DFT results

Compound, Method, Remark, Real part of the refractive index at 1550 nm
amorphous Ge26Te49S25, r2SCAN with HSE06's shift, a learned potential made the glass, 3.475
amorphous As16Ga10Te74, r2SCAN with HSE06's shift, a learned potential made the glass, 4.555
amorphous Sb22Si16Te62, r2SCAN with HSE06's shift, a learned potential made the glass, 3.841
non-crystalline As34Ge27Se39, r2SCAN with HSE06's shift, a learned potential made the glass, 3.306
non-crystalline Ge32Te38Se30, r2SCAN with HSE06's shift, a learned potential made the glass, 3.346
non-crystalline Sb50As11Se23S16, r2SCAN with HSE06's shift, a learned potential made the glass, 4.296
non-crystalline Ge32S36Se32, r2SCAN with HSE06's shift, a learned potential made the glass, 2.212
amorphous Sb31Ge18Se51, r2SCAN with HSE06's shift, a learned potential made the glass, 3.414
non-crystalline As29Ge22Sb10Te39, r2SCAN with HSE06's shift, a learned potential made the glass, 4.600
non-crystalline Ge27Te37Se26S10, r2SCAN with HSE06's shift, a learned potential made the glass, 3.298
non-crystalline Ge31Se69, r2SCAN with HSE06's shift, a learned potential made the glass, 2.465
non-crystalline As30Ge24S26Se20, r2SCAN with HSE06's shift, a learned potential made the glass, 2.819
non-crystalline Ge13Sb8Se59Te20, r2SCAN with HSE06's shift, a learned potential made the glass, 3.068
non-crystalline Ge49In15Te36, r2SCAN with HSE06's shift, a learned potential made the glass, 4.762
non-crystalline As15Se50Te35, r2SCAN with HSE06's shift, a learned potential made the glass, 3.704
non-crystalline Ge27Sb19Se54, r2SCAN with HSE06's shift, a learned potential made the glass, 3.403